crystal; symmetry; system; theory; remark; result
ordered Mg₀.₂₅Zn₀.₇₅Se₀.₇₅Te₀.₂₅; No. 160; copper dopant on a zinc site (Cu_Zn) (site 3 of 3), substituted fraction x = 1/12; SevenNet-l3i5 (machine-learned potential); -; substitution energy 0.99 eV
NaAu3TiTe4; P-43m; neutral Ti vacancy, 36-atom cell, from the pure elements; PBEsol; -; formation energy 3.79 eV
La₂Ni₂Zn; No. 12; -; HSE06; -; density of states within about 0.4 eV of the Fermi level 0.553 states/eV per atom
Ga₆Te₅Se; No. 8; atomically thin sheet, 1L; PBEsol+D3(BJ); doubtful; ionization energy 4.90 eV
Pb4GeTe5; I4; -; PBEsol; -; electron effective mass 0.20 electron masses
Sr₅Cu₂O₈; No. 139; -; OFR2; -; "theoretical widest gap near the Fermi level 0.544 eV; theoretical gap between filled and empty levels 0.544 eV"
Hf₂CrN₃; No. 71; (010) surface plane, 8.9 Å thick film; PBEsol; -; "density of states within about 0.2 eV of the Fermi level 0.265 states/eV per atom; spin polarisation near the Fermi level -62.23 %; largest spin moment on one atom 2.756 μB"
ordered Mg₀.₄Cd₀.₆S₀.₈Se₀.₂; No. 160; (112̄0) surface plane, 4.1 Å thick film; r²SCAN; -; theoretical smallest direct gap 2.714 eV
PbCdZn₂Se₄; No. 82; -; HSE06; -; theoretical band gap 1.58 eV
Ni₆In₂N; No. 225; (111) surface plane, 13.0 Å thick film; r²SCAN+rVV10; -; work function 4.92 eV
Rb₂Te₅; No. 12; (110) surface plane, 6.7 Å thick film; sX-LDA; -; ionization energy 4.20 eV
GaAlS₂Se; No. 8; -; MS-PBEl; doubtful: it includes the strain energy of another functional's geometry; formation energy -0.81 eV per atom
LaZn₃N₃; No. 194; -; HSE06; -; "theoretical widest gap near the Fermi level 1.926 eV; theoretical gap between filled and empty levels 1.926 eV"
GeSb₄Se₇; No. 164; sulfur dopant on a selenium site (S_Se) (site 1 of 4), substituted fraction x = 1/21; rVV10; -; theoretical gap between filled and empty levels 0.031 eV
CaGa₂SiN₄; No. 121; (100) surface plane, 9.8 Å thick film; HSE06; -; ionization energy 6.00 eV
Mo₃Re₂S₇Te₃; No. 8; -; HSE06; -; "theoretical widest gap near the Fermi level 0.591 eV; theoretical gap between filled and empty levels 0.591 eV"
Mg2CuInS4; I-42m; -; HSE06; -; theoretical band gap 2.47 eV
AlB3P3As; Pm; Si substituting for As, 1 in 8; HSE06; -; "theoretical widest gap near the Fermi level 0.708 eV; theoretical gap between filled and empty levels 0.000 eV"
MgCdHg2Se4; I-42m; Ag substituting for Cd, 1 in 4; r²SCAN; -; substitution energy 1.98 eV
Mg₄RhPd₂Ag; No. 166; neutral palladium vacancy (V_Pd), pure-element reservoirs, 32-atom supercell; HSE06; doubtful: it includes the strain energy of another functional's geometry; formation energy 1.98 eV
FeCoNi3; R3m; (11-20) surface, 4.9 Å film; r²SCAN; -; "density of states within about 0.2 eV of the Fermi level 0.944 states/eV per atom; spin polarisation near the Fermi level -65.82 %; largest spin moment on one atom 3.274 μB"
SrMgSn; Pnma; (001) surface, 13.1 Å film; TM; doubtful: the gap is so narrow that the bands may be crossed or inverted; theoretical band gap 0.11 eV
LiTlSe2; I-42d; (110) surface, 8.4 Å film; WC; doubtful: it includes the strain energy of another functional's geometry; surface energy 0.34 J/m²
TiCuAl4; I4/mmm; -; LDA; -; density of states within about 0.4 eV of the Fermi level 0.799 states/eV per atom